With r2SCAN, we obtain for Rh5TaTi6 (123) [Immm] a surface energy of 2.0 J/m².

With r2SCAN, we obtain for Mn2Rh (151) [Cmcm] a surface energy of 2.0 J/m².

With r2SCAN, we obtain for Fe2La2S5 [Cmc2_1] a formation energy of -1.6 eV per atom.

With r2SCAN+rVV10, we obtain for full-Heusler Fe2SiTi (331) (spin-restricted) a surface energy of 3.7 J/m².

Calculations on HfSSe [P3m1] with r2SCAN+D4 yield a bulk modulus of 32 GPa.

With r2SCAN, we obtain for Ge2Mg2P3Sb [C2] a calculated band gap of 1.3 eV.

With r2SCAN's bands fitted to HSE06's (with spin-orbit coupling), we obtain for Be2N3P [Cmc2_1] a band gap of the bands used, in HSE06 with spin-orbit coupling of 6.33 eV.

Calculations on delafossite copper scandium oxide [R-3m] with PBEsol yield a formation energy of -2.4 eV per atom.

Calculations on Rh3Bi2S2 [I213] with r2SCAN, from the optical spectrum yield a plasma energy of the free electrons of 2.47 eV.

Calculations on SrGe4O9 [P321] with r2SCAN yield a density of 4.87 g/cm³, an energy above competing phases of -7 meV/atom and a cohesive energy of 5.14 eV/atom.

Calculations on GeMg6Sn2 (01-13) [P-3m1] with r2SCAN yield a surface energy of 0.7 J/m².

Calculations on CuKSe3Ti [Cmcm] with r2SCAN yield a shear modulus of 24 GPa and a Young's modulus of 59 GPa.

Calculations on orthorhombic BeSiN2 [Pna21] with a thermal average over PBEsol's bands (fitted to HSE06's) yield a holes' conductivity mass on HSE06's bands of 1.587 mₑ.

Calculations on cubic Laves phase terbium dialuminide with r2SCAN yield a formation energy of -0.6 eV per atom.

With r2SCAN, we obtain for GeSi2Sr2Zn [Pmm2] a phonon-limited resistivity at 300 K along the best direction in r2SCAN of 29.57 μΩ cm, a ratio of the highest to the lowest resistivity by direction in r2SCAN of 2.84, a phonon-limited resistivity at 77 K by Ziman's formula in r2SCAN of 8.60 μΩ cm, a rise of the phonon-limited resistivity with temperature at 300 K in r2SCAN of 0.363 % per K, a Drude lifetime of the electrons at 300 K in r2SCAN of 7.5 fs and a plasma energy in r2SCAN of 3.58 eV.

Calculations on SbScSe [P4/nmm] with r2SCAN+rVV10 yield a magnetic moment of 0.0 μB per atom.

With r2SCANh, we obtain for hexagonal GaO3Y [P6_3cm] a magnetic moment of 0.0 μB per atom.

Calculations on eulytine (bismuth orthosilicate) with r2SCAN yield an electronic permittivity by r2SCAN of 3.93.

With LDA, we obtain for LaSbTe [P4/nmm] a density of 7.33 g/cm³, an energy above competing phases of -92 meV/atom and a states at Fermi level of 0.21 per eV per atom.

Calculations on Li5Ni3O10Ti2 [P-1] (temperature: 300) with Boltzmann equation in the hybrid HSE06 (remark: without scattering by spins) yield a mean lattice thermal conductivity at 300 K by the Boltzmann equation in HSE06 of 5.34 W/(m K), a lattice thermal conductivity in its worst direction at 300 K by the Boltzmann equation in HSE06 of 4.72 W/(m K) and a ratio of the best direction's lattice thermal conductivity to the worst's at 300 K by the Boltzmann equation in HSE06 of 1.23.

Calculations on Ni3Se8 [R-3] with r2SCAN yield a volume of 19 Å³ per atom.

With r2SCAN+rVV10, we obtain for C4TaZr4 [I4/m] (remark: the magnetic order is undecided) a largest atomic moment of 0.11 μB, a magnetisation of 0.03 T and a size of the spin polarisation at Fermi level of 4 %.

With r2SCAN+rVV10, we obtain for Bi2Ga2Se5 [P-3m1] a density of 6.99 g/cm³, an energy above competing phases of 172 meV/atom, a cohesive energy of 3.14 eV/atom and a states at Fermi level of 0.12 per eV per atom.

Calculations on HgInLu [P6_3mc] with PBEsol yield a formation energy of -0.5 eV per atom.